Relaxed structures from a DFT study of B on Ga's site at the perfect screw dislocation in GaAs (F-43m)

They can include metastable forms and reference structures, such as a clean host or a free molecule. Learned potentials proposed many of the starting structures, and made any amorphous part.

The defect in the dipole's cell (As288BGa287), relaxed in r2SCAN:
576
Lattice="21.2493 -19.6576 2.0034 20.655 19.6576 -2.0062 0 0 16.0337" pbc="T T T"
Ga 30.107 10.228 -0.977
As 27.778 9.455 -0.759
Ga 13.838 6.892 -0.673
As 13.841 9.346 -0.741
As 25.466 6.18 -0.566
Ga 16.155 10.181 -0.595
Ga 23.123 10.261 -0.57
As 16.151 12.636 -0.561
Ga 25.429 13.556 -0.596
As 18.509 6.127 -0.503
Ga 20.82 6.966 -0.487
As 20.808 9.422 -0.531
As 23.112 12.718 -0.51
Ga 18.459 13.476 -0.474
Ga 18.54 3.674 -0.357
As 18.43 15.93 -0.329
Ga 20.732 16.784 -0.301
Ga 40.737 0.404 0.015
As 20.662 19.234 -0.038
Ga 5.788 0.482 0.11
Ga 29.987 0.572 0.253
As 25.763 -3.639 0.429
Ga 14.125 -2.955 0.385
As 5.687 2.923 0.385
Ga 35.985 3.61 0.418
Ga 28.105 -2.789 0.541
As 33.678 2.735 0.584
Ga 8.002 3.696 0.622
As 11.855 -3.884 0.693
As 8.008 6.162 0.739
Ga 11.812 -6.3 0.771
As 30.407 -6.932 0.867
Ga 31.287 6.948 0.898
As 10.334 9.4 0.996
As 31.292 9.407 0.977
As 9.46 -6.973 1.116
Ga 10.329 6.939 1.07
As 28.946 6.234 1.217
Ga 12.664 10.171 1.215
Ga 32.691 -6.088 1.257
As 12.727 2.785 1.335
Ga 28.961 3.807 1.301
Ga 26.617 10.275 1.287
As 15.015 6.096 1.38
Ga 24.302 6.997 1.447
As 17.322 9.381 1.427
As 24.295 9.454 1.418
As 26.616 12.738 1.36
Ga 14.979 13.449 1.429
As 32.603 -3.566 1.535
Ga 7.039 -2.769 1.525
Ga 15.03 3.637 1.525
As 21.99 6.157 1.525
Ga 17.33 6.925 1.478
Ga 19.635 10.219 1.475
As 19.622 12.673 1.525
Ga 21.932 13.515 1.52
As 4.736 -3.641 1.581
Ga 34.99 -2.915 1.623
As 26.664 2.904 1.578
As 10.712 -0.569 1.661
As 19.71 2.853 1.684
Ga 22.013 3.702 1.667
As 21.893 15.968 1.677
As 34.921 -0.471 1.866
Ga 12.946 0.369 1.921
Ga 26.613 0.437 1.902
As 17.505 -0.451 2.029
As 24.346 -0.396 1.988
Ga 2.284 0.439 2
Ga 19.798 0.406 1.975
Ga 37.236 0.383 1.985
As 6.957 -0.333 2.094
As 20.009 -16.803 2.286
Ga 22.312 -15.947 2.305
As 22.214 -3.688 2.299
Ga 17.575 -2.902 2.281
Ga 24.519 -2.835 2.344
As 22.29 -13.491 2.444
As 19.929 -6.984 2.447
As 15.273 -3.752 2.406
As 37.17 2.816 2.376
Ga 4.533 3.731 2.407
Ga 17.627 -12.742 2.487
Ga 24.603 -12.648 2.521
As 17.622 -10.283 2.542
Ga 19.937 -9.441 2.494
Ga 15.282 -6.206 2.54
Ga 22.24 -6.14 2.454
As 15.311 -13.584 2.583
As 24.611 -10.185 2.554
As 26.958 -6.863 2.625
Ga 10.612 -2.916 2.613
Ga 26.928 -9.33 2.69
As 9.175 3.013 2.725
Ga 32.475 3.623 2.723
Ga 12.967 -9.48 2.756
As 12.971 -7.03 2.772
Ga 29.306 -6.047 2.835
As 29.556 -3.563 2.764
Ga 30.05 0.521 2.838
As 32.475 6.089 2.827
Ga 30.112 10.244 3.034
Ga 9.075 0.607 3.068
As 11.521 6.109 3.143
As 33.921 -7.036 3.204
Ga 8.289 -6.103 3.185
As 30.148 2.934 3.241
Ga 11.524 3.641 3.235
Ga 13.838 6.923 3.343
Ga 27.782 7.004 3.269
As 13.828 9.386 3.273
As 27.784 9.46 3.265
As 8.313 -3.632 3.359
B 31.609 -2.945 3.367
As 25.466 6.187 3.445
Ga 16.15 10.193 3.414
Ga 23.12 10.253 3.439
As 16.139 12.648 3.449
Ga 25.426 13.546 3.405
As 18.502 6.115 3.506
Ga 20.814 6.959 3.519
As 20.806 9.414 3.478
As 23.111 12.708 3.497
Ga 18.451 13.484 3.536
As 36.222 -3.756 3.567
Ga 3.54 -2.835 3.646
As 16.217 2.814 3.59
Ga 25.488 3.732 3.564
Ga 38.52 -2.905 3.696
As 23.184 2.89 3.69
Ga 18.528 3.66 3.653
As 18.42 15.938 3.685
Ga 20.722 16.79 3.716
As 38.457 -0.454 3.933
As 27.927 -0.344 3.877
As 3.385 -0.395 3.988
As 20.963 -0.422 4.003
Ga 33.87 0.301 3.995
Ga 16.265 0.374 3.971
Ga 23.24 0.441 3.972
Ga 40.749 0.402 3.994
As 20.634 19.239 3.988
As 31.686 -0.841 4.072
As 13.938 -0.482 4.072
Ga 5.653 0.439 4.075
As 23.48 -16.77 4.285
Ga 18.827 -15.995 4.322
As 18.745 -3.725 4.299
Ga 21.048 -2.871 4.271
Ga 18.765 -6.179 4.445
As 25.749 -3.635 4.392
Ga 14.08 -2.927 4.392
As 5.708 2.908 4.395
Ga 35.958 3.598 4.444
As 18.802 -13.54 4.47
As 25.76 -13.473 4.531
Ga 21.115 -12.694 4.457
As 21.11 -10.237 4.5
Ga 23.425 -9.394 4.539
As 16.456 -7.023 4.53
As 23.422 -6.936 4.482
Ga 28.068 -2.771 4.48
Ga 14.143 -12.771 4.635
Ga 16.457 -9.479 4.563
Ga 25.739 -6.093 4.576
As 33.648 2.725 4.619
Ga 28.073 -12.654 4.704
As 14.146 -10.317 4.709
As 28.075 -10.202 4.715
As 11.746 -3.664 4.679
Ga 7.997 3.834 4.683
Ga 11.76 -6.15 4.772
As 7.987 6.256 4.763
As 30.409 -6.989 4.883
Ga 31.281 6.93 4.896
Ga 30.401 -9.437 4.953
As 10.336 9.412 5.008
As 31.288 9.393 4.978
As 9.451 -6.949 5.133
As 32.658 -3.813 5.067
Ga 10.334 6.954 5.079
Ga 32.734 -6.247 5.158
As 28.965 6.141 5.222
Ga 12.651 10.22 5.241
Ga 28.965 3.67 5.329
Ga 26.604 10.285 5.294
As 12.72 2.736 5.374
As 15.009 6.08 5.385
As 17.319 9.379 5.432
As 24.29 9.449 5.428
As 26.599 12.738 5.372
Ga 14.966 13.46 5.445
Ga 34.99 -2.956 5.528
Ga 7.059 -2.812 5.5
Ga 15.027 3.613 5.542
As 21.984 6.158 5.533
Ga 17.326 6.92 5.486
Ga 24.295 6.992 5.456
Ga 19.634 10.218 5.482
As 19.624 12.675 5.529
Ga 21.937 13.518 5.525
As 4.744 -3.657 5.582
As 26.644 2.918 5.582
Ga 9.04 0.555 5.675
As 19.709 2.853 5.689
Ga 22.012 3.705 5.671
As 21.906 15.974 5.679
As 35.122 -0.516 5.895
Ga 26.749 0.479 5.857
As 17.499 -0.458 5.976
As 6.832 -0.39 6.025
As 24.445 -0.382 5.987
Ga 2.275 0.438 6.047
Ga 19.782 0.403 5.951
Ga 37.368 0.366 5.997
Ga 12.852 0.329 6.136
As 20.006 -16.809 6.289
Ga 22.308 -15.96 6.308
As 22.233 -3.681 6.306
Ga 17.566 -2.907 6.274
Ga 24.545 -2.824 6.34
As 15.266 -3.761 6.387
As 37.186 2.8 6.375
Ga 4.529 3.728 6.39
As 22.285 -13.505 6.451
Ga 17.62 -12.747 6.499
Ga 24.595 -12.664 6.53
Ga 19.936 -9.441 6.505
As 19.932 -6.983 6.459
Ga 15.279 -6.216 6.535
Ga 22.246 -6.137 6.463
As 15.304 -13.593 6.604
As 17.621 -10.286 6.555
As 24.587 -10.21 6.561
As 26.898 -6.934 6.623
As 29.21 -3.669 6.636
Ga 12.961 -9.487 6.729
Ga 26.905 -9.39 6.692
As 12.961 -7.031 6.718
As 9.17 2.87 6.657
Ga 29.216 -6.123 6.807
Ga 10.611 -3.016 6.827
As 31.628 -0.616 6.798
Ga 32.424 3.627 6.764
As 32.458 6.094 6.838
Ga 30.107 10.228 7.038
Ga 31.549 -3.019 7.108
As 10.697 -0.591 7.085
As 11.506 6.104 7.147
As 33.889 -6.972 7.242
Ga 8.268 -6.11 7.206
Ga 11.48 3.641 7.21
Ga 27.776 7.006 7.237
As 30.119 2.858 7.324
Ga 13.832 6.908 7.34
As 13.829 9.368 7.266
As 27.778 9.456 7.253
As 8.271 -3.652 7.401
As 25.466 6.178 7.449
Ga 16.147 10.188 7.419
Ga 23.122 10.261 7.447
Ga 25.427 13.556 7.421
As 18.508 6.128 7.516
Ga 20.819 6.967 7.531
As 20.807 9.423 7.488
As 16.14 12.644 7.451
As 23.11 12.718 7.509
Ga 18.451 13.48 7.54
As 36.159 -3.749 7.563
Ga 3.557 -2.827 7.648
As 16.24 2.822 7.607
Ga 25.483 3.724 7.596
Ga 38.475 -2.909 7.699
As 23.177 2.887 7.694
Ga 18.54 3.675 7.66
As 18.412 15.933 7.677
Ga 20.72 16.783 7.713
Ga 33.766 0.302 7.809
Ga 23.233 0.436 7.942
As 38.437 -0.463 8.002
As 3.484 -0.383 8.001
As 20.938 -0.419 7.994
As 27.785 -0.396 7.966
Ga 16.429 0.384 7.976
Ga 40.721 0.398 8.032
As 20.655 19.232 7.977
As 14.189 -0.504 8.06
Ga 5.788 0.482 8.128
As 23.471 -16.769 8.298
Ga 18.829 -15.995 8.328
As 18.733 -3.72 8.301
Ga 21.038 -2.868 8.269
Ga 30.009 0.529 8.271
As 25.701 -3.659 8.422
Ga 14.127 -2.955 8.402
As 5.687 2.922 8.403
Ga 35.97 3.596 8.434
As 18.803 -13.543 8.477
As 25.762 -13.474 8.543
Ga 21.114 -12.699 8.462
As 21.106 -10.244 8.508
Ga 23.419 -9.404 8.55
As 16.443 -7.017 8.538
As 23.411 -6.949 8.494
Ga 18.756 -6.176 8.451
Ga 28.011 -2.812 8.528
Ga 14.127 -12.756 8.644
Ga 16.446 -9.475 8.572
Ga 25.726 -6.113 8.587
As 33.663 2.713 8.596
Ga 8.002 3.696 8.64
Ga 28.069 -12.634 8.749
As 14.125 -10.291 8.716
As 28.074 -10.185 8.742
As 11.856 -3.884 8.71
Ga 11.813 -6.3 8.788
As 8.008 6.162 8.757
As 30.4 -6.952 8.878
Ga 31.287 6.948 8.911
Ga 30.405 -9.414 8.963
As 10.332 9.402 9.014
As 31.293 9.407 8.992
As 9.461 -6.973 9.132
Ga 10.327 6.942 9.089
Ga 32.705 -6.14 9.219
As 28.942 6.246 9.224
Ga 12.66 10.186 9.235
As 32.683 -3.662 9.289
Ga 28.948 3.823 9.296
Ga 26.617 10.274 9.302
As 12.727 2.787 9.352
As 15.01 6.108 9.395
As 17.315 9.388 9.443
As 24.295 9.453 9.434
As 26.616 12.737 9.375
Ga 14.972 13.456 9.446
Ga 7.038 -2.769 9.544
Ga 15.028 3.645 9.541
As 21.991 6.156 9.541
Ga 17.327 6.931 9.495
Ga 24.303 6.997 9.462
Ga 19.63 10.222 9.492
As 19.614 12.678 9.541
Ga 21.926 13.516 9.537
As 4.735 -3.641 9.601
Ga 35.014 -2.928 9.586
As 26.66 2.906 9.592
As 10.713 -0.568 9.678
As 19.712 2.852 9.7
Ga 22.014 3.7 9.683
As 21.881 15.968 9.693
As 34.872 -0.483 9.887
Ga 12.947 0.371 9.938
Ga 26.609 0.44 9.914
As 17.507 -0.452 10.045
As 24.343 -0.397 10.004
Ga 2.279 0.437 10.016
Ga 19.8 0.404 9.99
Ga 37.201 0.372 10.003
As 6.957 -0.333 10.112
As 20.001 -16.81 10.301
Ga 22.305 -15.955 10.321
As 22.2 -3.692 10.316
Ga 17.581 -2.903 10.297
As 15.278 -3.752 10.423
Ga 24.498 -2.836 10.357
As 37.162 2.812 10.391
Ga 4.532 3.731 10.424
As 22.28 -13.501 10.461
Ga 17.62 -12.749 10.504
Ga 24.592 -12.663 10.537
Ga 19.932 -9.446 10.511
As 19.923 -6.989 10.464
Ga 22.234 -6.145 10.472
As 15.304 -13.593 10.599
As 17.618 -10.289 10.558
As 24.591 -10.205 10.57
As 26.91 -6.907 10.638
Ga 15.284 -6.207 10.557
Ga 10.613 -2.915 10.629
Ga 26.904 -9.362 10.706
As 29.27 -3.634 10.661
As 9.175 3.014 10.743
Ga 32.477 3.629 10.736
Ga 12.967 -9.48 10.771
As 12.972 -7.03 10.788
Ga 29.24 -6.102 10.825
As 32.477 6.096 10.841
Ga 30.037 0.591 10.908
Ga 30.113 10.245 11.049
Ga 9.076 0.608 11.085
As 33.909 -7.019 11.226
Ga 8.289 -6.103 11.201
As 30.13 2.998 11.248
As 11.521 6.113 11.161
Ga 11.524 3.644 11.252
Ga 27.782 7.007 11.283
As 13.82 9.399 11.299
As 27.784 9.463 11.28
As 8.314 -3.632 11.376
Ga 31.568 -2.923 11.394
Ga 13.836 6.933 11.361
Ga 16.145 10.199 11.432
Ga 25.425 13.545 11.421
As 18.502 6.117 11.521
As 25.467 6.189 11.461
Ga 20.814 6.959 11.535
As 20.804 9.415 11.492
Ga 23.12 10.253 11.454
As 16.131 12.655 11.469
As 23.109 12.709 11.512
As 36.203 -3.749 11.579
As 16.217 2.815 11.604
Ga 25.487 3.735 11.58
Ga 18.444 13.489 11.555
Ga 38.506 -2.904 11.707
Ga 3.532 -2.836 11.663
As 23.185 2.89 11.707
Ga 18.529 3.66 11.668
As 18.4 15.943 11.708
Ga 20.709 16.791 11.735
As 38.448 -0.452 11.946
As 27.916 -0.336 11.892
As 3.384 -0.395 12.003
As 20.963 -0.422 12.021
Ga 16.266 0.375 11.986
Ga 23.239 0.441 11.989
Ga 33.901 0.367 12.047
Ga 40.742 0.403 12.007
As 20.634 19.241 12.001
As 13.939 -0.482 12.088
Ga 5.652 0.439 12.091
As 23.478 -16.772 12.301
Ga 18.82 -16.001 12.337
As 18.748 -3.724 12.319
Ga 21.05 -2.87 12.296
As 31.673 -0.576 12.326
As 25.698 -3.638 12.427
Ga 14.083 -2.927 12.407
As 5.708 2.908 12.412
As 18.798 -13.544 12.487
As 25.76 -13.473 12.548
Ga 21.111 -12.698 12.474
As 21.105 -10.24 12.518
As 16.457 -7.021 12.547
As 23.414 -6.94 12.502
Ga 18.767 -6.179 12.464
Ga 27.997 -2.766 12.491
Ga 35.983 3.634 12.46
Ga 14.145 -12.766 12.65
Ga 16.459 -9.477 12.58
Ga 23.42 -9.398 12.558
Ga 25.73 -6.098 12.598
As 33.68 2.782 12.64
Ga 28.073 -12.653 12.723
As 14.147 -10.313 12.725
As 28.075 -10.2 12.733
As 11.747 -3.664 12.695
Ga 7.996 3.835 12.701
Ga 11.761 -6.149 12.788
As 7.987 6.258 12.781
As 30.411 -6.965 12.892
Ga 31.285 6.935 12.912
Ga 30.4 -9.419 12.967
As 10.337 9.421 13.025
As 31.29 9.397 12.995
As 9.452 -6.949 13.149
Ga 10.333 6.96 13.096
Ga 32.761 -6.286 13.236
As 28.964 6.158 13.243
Ga 12.655 10.212 13.29
Ga 26.605 10.283 13.312
As 32.79 -3.873 13.36
As 12.721 2.735 13.389
Ga 28.958 3.692 13.351
As 15.011 6.077 13.398
As 17.32 9.379 13.446
As 24.291 9.449 13.444
As 26.6 12.736 13.388
Ga 7.057 -2.813 13.515
As 21.985 6.158 13.549
Ga 17.326 6.919 13.501
Ga 24.297 6.992 13.474
Ga 19.635 10.219 13.497
As 19.625 12.676 13.543
Ga 14.968 13.455 13.476
Ga 21.938 13.519 13.54
As 4.741 -3.659 13.596
Ga 35.064 -2.954 13.609
As 26.643 2.925 13.601
Ga 15.028 3.612 13.556
Ga 9.04 0.554 13.691
As 19.71 2.853 13.705
Ga 22.013 3.705 13.688
As 21.905 15.975 13.692
As 35.143 -0.502 13.927
Ga 26.743 0.486 13.871
As 17.5 -0.458 13.992
As 6.831 -0.391 14.041
As 24.442 -0.378 14.009
Ga 19.782 0.404 13.969
Ga 37.383 0.381 14.019
Ga 2.275 0.439 14.061
Ga 12.852 0.328 14.152
As 20.005 -16.807 14.304
Ga 22.308 -15.958 14.324
As 22.234 -3.676 14.34
Ga 17.566 -2.906 14.292
As 15.266 -3.76 14.404
Ga 24.546 -2.817 14.389
As 37.198 2.815 14.392
Ga 4.53 3.732 14.406
As 22.287 -13.503 14.467
Ga 17.631 -12.732 14.516
Ga 24.598 -12.66 14.546
Ga 19.941 -9.433 14.524
As 19.937 -6.977 14.479
Ga 22.251 -6.132 14.488
As 15.317 -13.567 14.621
As 17.627 -10.274 14.573
As 24.592 -10.204 14.578
As 26.906 -6.922 14.642
Ga 15.28 -6.214 14.552
As 29.245 -3.648 14.643
Ga 12.962 -9.484 14.745
Ga 26.91 -9.38 14.708
As 12.962 -7.029 14.735
As 9.17 2.868 14.674
Ga 29.226 -6.105 14.825
Ga 10.61 -3.017 14.842
Ga 32.44 3.644 14.782
As 31.655 -0.583 14.916
As 32.463 6.107 14.857
As 10.697 -0.591 15.101
Ga 8.268 -6.111 15.222
Ga 11.479 3.639 15.226
As 11.507 6.102 15.162
As 33.891 -6.982 15.325
Ga 31.563 -2.995 15.283
As 30.128 2.883 15.336
Ga 27.778 7.005 15.265
As 8.27 -3.653 15.416
As 36.168 -3.752 15.646
As 16.241 2.82 15.622
Ga 25.485 3.726 15.618
Ga 38.481 -2.906 15.746
Ga 3.556 -2.827 15.662
As 23.178 2.89 15.713
Ga 33.813 0.336 15.848
As 38.457 -0.457 16.019
As 3.484 -0.382 16.016
As 20.938 -0.417 16.013
As 27.786 -0.387 15.978
Ga 16.428 0.383 15.992
Ga 23.233 0.44 15.964
As 14.188 -0.504 16.077
As 23.473 -16.766 16.314
Ga 18.84 -15.985 16.347
As 18.731 -3.717 16.322
Ga 21.035 -2.865 16.295
As 18.812 -13.533 16.494
Ga 21.122 -12.69 16.48
As 21.116 -10.235 16.526
As 23.431 -6.935 16.515
Ga 18.757 -6.173 16.47
As 25.766 -13.468 16.56
Ga 16.45 -9.47 16.59
Ga 23.43 -9.392 16.569
As 16.444 -7.013 16.556
Ga 25.75 -6.094 16.614
Ga 14.133 -12.746 16.663
As 14.127 -10.283 16.734
Ga 28.072 -12.625 16.767
As 28.081 -10.173 16.758
Ga 30.413 -9.401 16.981
